First-principles data

According to PBEsol on rescaled r2SCAN geometries, the bound He–vacancy pair, with the vacancy on the W site, in Si2 W1 (I4/mmm) (remark: not checked against measurements) has a log10 of the vacancy concentration per host atom required to trap 50% of the He at 100 °C of -57.6, a log10 of the vacancy concentration per host atom required to trap 50% of the He at 400 °C of -32.1 and a log10 of the vacancy concentration per host atom required to trap 50% of the He at 800 °C of -20.3.